Simulation summary

compound, symmetry, method, m_e* [m_e]
monoclinic C12H20CoN6O8S2, No. 12, r²SCAN+rVV10, 4.80
trigonal CsBaSbF6, No. 143, r2SCAN, 1.70
monoclinic KGaP2O7, No. 14, r2SCAN, 0.51
rhombohedral CsRbAl2F8, No. 148, r2SCAN, 0.57
tetragonal Ca2SeS, No. 123, r2SCAN, 0.42
C7H16N2O4S, P-1, r²SCAN+rVV10, 1.70
monoclinic SrSb2B4O12, No. 15, r2SCAN, 0.66
C26H14Cl2N2O4, P-1, r²SCAN+rVV10, 1.70